Simulation summary

ZnO (P63mc) with As on 6.25% of the Zn sites (2.6×10²¹ cm⁻³), periodic array of neutral dopants, at the undoped r2SCAN lattice, site symmetry m, no spin-orbit coupling / HSE06 on r2SCAN geometries (remark: not checked against measurements) / spectral weight of the unfolded band at the Fermi surface 63 % / As-derived fraction of the band at the Fermi level EF 7.0 % / band weight on replaced host atom (undoped, at FS) 2.7 %